## TiMnFeAl (space group F-43m)
MACE-MPA-0 (machine-learned potential) results
VRH shear modulus G: 95.97 GPa
modulus of elasticity (Hill average): 237.7 GPa
single-crystal elastic constant C11: 247.1 GPa
single-crystal elastic constant C12: 103.8 GPa
single-crystal elastic constant C44: 116.8 GPa
isotropic Poisson ratio (VRH): 0.238

## tetragonal CrPt2Al (space group P4/mmm)
MACE-MPA-0 (machine-learned potential) results
VRH shear modulus G: 78.17 GPa
modulus of elasticity (Hill average): 208.0 GPa
single-crystal elastic constant C11: 272.7 GPa
single-crystal elastic constant C12: 145.9 GPa
single-crystal elastic constant C13: 175.9 GPa
single-crystal elastic constant C33: 310.5 GPa